r²SCAN gives Ni₂Ti₂GeSi (P2₁/m, monoclinic) a shortest Ni–X distance (X in the first shell) of 2.285 Å and a longest Ni bond length in the first coordination shell of 2.987 Å.
LDA gives NiPtTi₂Si₄ (Pm, monoclinic) a shortest Ni–X distance (X in the first shell) of 2.258 Å and a longest Ni bond length in the first coordination shell of 2.369 Å.
PBE predicts that Ni₃PtSi₄ (Pm, monoclinic) has a shortest Ni–X distance (X in the first shell) of 2.262 Å and a longest Ni bond length in the first coordination shell of 2.799 Å.
PBE gives SnCuNiCo (P2₁/m, monoclinic) a shortest Ni–X distance (X in the first shell) of 2.546 Å and a longest Ni bond length in the first coordination shell of 2.945 Å.
PBE gives NiPdPt₂Co₂ (C2/m, monoclinic) a shortest Ni–X distance (X in the first shell) of 2.647 Å and a longest Ni bond length in the first coordination shell of 2.714 Å.
PBEsol predicts that NiPdPtCo (Pm, monoclinic) has a shortest Ni–X distance (X in the first shell) of 2.582 Å and a longest Ni bond length in the first coordination shell of 2.739 Å.
LDA gives NiPt₇Ge₂Si₆ (Pm, monoclinic) a shortest Ni–X distance (X in the first shell) of 2.350 Å and a longest Ni bond length in the first coordination shell of 2.862 Å.
PBEsol predicts that Ni₄CoFe₅ (P2/m, monoclinic) has a shortest Ni–X distance (X in the first shell) of 2.461 Å and a longest Ni bond length in the first coordination shell of 2.487 Å.
PBE predicts that FeNi (P2/m, monoclinic) has a shortest Ni–X distance (X in the first shell) of 2.488 Å and a longest Ni bond length in the first coordination shell of 2.552 Å.
PBEsol predicts that Ni₃CoGe₂Si₂ (Pm, monoclinic) has a shortest Ni–X distance (X in the first shell) of 2.282 Å and a longest Ni bond length in the first coordination shell of 2.857 Å.
PBEsol predicts that Bi₂Sn₆AuNi (C2, monoclinic) has a shortest Ni–X distance (X in the first shell) of 2.666 Å and a longest Ni bond length in the first coordination shell of 2.770 Å.
r²SCAN gives NiCo₂PtB₄ (Pm, monoclinic) a shortest Ni–X distance (X in the first shell) of 2.091 Å and a longest Ni bond length in the first coordination shell of 2.216 Å.